Computed values

compound; symmetry; case; theory; result
Ba3Hf2O7; I4/mmm; -; Boltzmann equation in r2SCAN; "r2SCAN BTE coherent share of κ_lat at 300 K 9.00 %; κ_L,max/κ_L,min at 300 K (r2SCAN, BTE) 1.91; smallest eigenvalue of the κ_L tensor at 300 K (r2SCAN-BTE) 2.67 W/mK; mean relative phonon linewidth at 300 K (BTE, r2SCAN) 2.80 %; avg. lattice thermal conductivity (LTC) at 300 K with the r2SCAN meta-GGA 4.29 W/mK"
α-Ga4GeO8; -; -; Boltzmann equation in the hybrid HSE06; "proportion of lattice thermal conductivity due to interband phonon tunnelling at 300 K (Boltzmann transport, HSE06) 2.59 %; max-to-min anisotropy ratio of the phonon thermal conductivity at 300 K from HSE06 BTE calculations 2.41; HSE06-BTE phonon thermal conductivity at 300 K, minimised over all directions 9.20 W/mK; mean frequency-normalised phonon linewidth at 300 K from HSE06 Boltzmann transport 1.46 %; directionally averaged HSE06 κ_L at 300 K 14.9 W/mK"
Hf6CN2; P-31m; -; r²SCAN; "shear modulus 49 GPa; Young's modulus 135 GPa"
Sr3TaAs3O; Pnma; -; HSE; "theoretical minimum direct band gap 1.91 eV; D_calc 5.07 g/cm^3; energy above the lowest-energy combination of other phases -65 meV atom⁻¹"
Zn5Te4Se(152); Imm2; -; r2SCAN+rVV10; surface energy γ 0.45 J m-2
Ag4Te5S(111); Pmmn; -; r²SCAN; workfunction 5.07 eV
chalcopyrite CuAlS2; I-42d; -; r²SCAN; κ_L along the highest-κ direction at 300 K (r2SCAN, BTE) 7.12 W/mK
Sc2MgGa2; P4/mbm; -; isotropic Eliashberg theory in r2SCAN; superconducting transition temperature from isotropic Eliashberg theory 0.4 K
Cu2ZnSiSe2S2; C2; -; AMSET without the carriers' screening of phonons (r2SCAN's bands fitted to HSE06's, with spin-orbit coupling); "μ_p at 300 K from AMSET 51 cm²/Vs; AMSET-calculated p-type power factor maximized over carrier concentration at 300 K 9.2 μW/(cm K²); AMSET thermopower at 300 K for 10¹⁹ cm⁻³ hole doping 322 μV K⁻¹; p-type zT_max at 300 K for an assumed κ_lat 0.22; AMSET-calculated p-type mobility at 300 K along the axis with the second-highest mobility 52 cm²/Vs; intrinsic hole–polar-phonon scattering rate at 300 K 41.4 per ps"
Hf5ZnSb3(11-20); P6_3/mcm; -; r2SCAN+rVV10; workfunction 3.83 eV
Y3CBi; Cmcm; (131) surface; r²SCAN; surface energy γ 0.83 J m-2
rock-salt BaO; Fm-3m; -; r2SCAN+rVV10; magnetization M 0.00 μB per atom
ZrNi3Zn9; C2/m; -; r²SCAN; bulk modulus B 129 GPa
Mg2Sn2AsP3; C2; -; HSE; "electron Fermi-surface complexity factor calculated with the HSE06 hybrid functional 0.9; effective mass m* of electrons along the axis of smallest mass from the HSE06 hybrid functional 0.15 m₀; HSE06 electron effective mass along the heaviest direction 0.16 m₀; min[E_CB2(k) − E_CB1(k)] for k near the CBM (HSE06) 0.30 eV; assured HSE06 conduction-band complexity factor 0.9; assured DOS mass m_d* for electrons from HSE06 0.15 m₀"
RbHf2Se6; Immm; wavelength: 633, thickness: 10; r2SCAN+rVV10; "minimum principal-axis plasma energy ħω_p,min 0.06 eV; ratio of the two largest principal plasma energies (smaller/larger) 0.05; power reflection coefficient at 633 nm 40 %; plasmonic quality factor −ε_1/ε_2 at 633 nm 0.00; L* 67; redness (a*) -1"
PuNbO4; C2/c; -; r²SCAN; volume per atom 13.1 A^3/atom